Computed values

[DFT (r2SCAN)] ZrFe6Ge6 (P6/mmm, hexagonal): shear modulus = 89 GPa, Young's modulus = 222 GPa